compound	case	theory	remark	result
bare W(110) slab	Ge atom (in GeH; bonded to H, and to 4 W of the surface) of reacted GeH4 (split into GeH (on W) and 3 × H (on W)), adsorption density 0.88 nm⁻²	RPBE ΔSCF on r2SCAN+rVV10 geometries	not checked against measurements; a 3p hole stands in for the 3d one; other products may be lower	germanium 3d5/2 core-electron binding energy shift (ΔCEBE) from Ge bonded to 4 H in gaseous GeH$_{4}$, after addition of the work function of the surface without adsorbate -3.52 eV
bare Cu(111) slab	Ge atom (in Br2Ge; bonded to 2 Br, and to 3 Cu of the surface) of reacted GeBr4 (split into Br2Ge (on Cu) and 2 × Br (on Cu)), adsorption density 1.14 nm⁻²	r2SCAN ΔSCF on r2SCAN+rVV10 geometries	not checked against measurements; a 3p hole stands in for the 3d one; other products may be lower	germanium 3d5/2 core-electron binding energy shift (ΔCEBE) from Ge bonded to 4 Br in gaseous GeBr$_{4}$, after addition of the work function of the surface without adsorbate -4.46 eV; initial-state (IS) shift of the Ge 3d5/2 core-electron binding energy from that of Ge attached to 4 Br in gaseous GeBr$_{4}$, corrected by adding the adsorbate-free surface's work function -1.56 eV; Ge 3d5/2 binding-energy shift due to final-state effects, relative to germanium bonded to 4 bromine atoms in gaseous GeBr$_{4}$, after adding the work function of the surface without adsorbates -2.90 eV
bare Ir(111) slab	Ge atom (in Cl3Ge; bonded to 3 Cl, and to Ir of the surface) of reacted GeCl4 (split into Cl3Ge (on Ir) and Cl (on Ir)), adsorption density 0.98 nm⁻²	r2SCAN ΔSCF on r2SCAN+rVV10 geometries	not checked against measurements; a 3p hole stands in for the 3d one; other products may be lower	germanium 3d5/2 core-electron binding energy shift (ΔCEBE) from Ge bonded to 4 Cl in gaseous GeCl$_{4}$, after addition of the work function of the surface without adsorbate -3.36 eV; initial-state (IS) shift of the Ge 3d5/2 core-electron binding energy from that of Ge attached to 4 Cl in gaseous GeCl$_{4}$, corrected by adding the adsorbate-free surface's work function -0.58 eV; Ge 3d5/2 binding-energy shift due to final-state effects, relative to germanium bonded to 4 chlorine atoms in gaseous GeCl$_{4}$, after adding the work function of the surface without adsorbates -2.78 eV
hydroxylated α-cristobalite SiO$_{2}$(101) (single silanols, 4.9 OH/nm²)	Ge atom (in C6H20GeHfN3O3; bonded to 3 O, and to O of the surface) of the adsorbed product of the step Ge-O-H* + Hf(NMe2)4 → Ge-O-Hf(NMe2)3* + HNMe2 (earlier: GeCl4 binds at O-H and loses Cl as HCl, then H2O replaces the grafted group's Cl with OH, releasing HCl (three times)), adsorption density 0.61 nm⁻²	r2SCAN ΔSCF on r2SCAN+rVV10 geometries	not checked against measurements; a 3p hole stands in for the 3d one; the product may have lower forms	E$_{B}$(Ge 3d5/2) − E$_{B}$(Ge 3d5/2 of Ge bonded to 4 Cl in gas-phase GeCl$_{4}$) -2.15 eV; initial-state contribution to the germanium 3d5/2 chemical shift from germanium with 4 bonded chlorine neighbours in GeCl$_{4}$ vapour -1.75 eV; final-state contribution to the Ge 3d5/2 core-level shift relative to Ge bonded to 4 Cl in gas-phase GeCl$_{4}$ -0.40 eV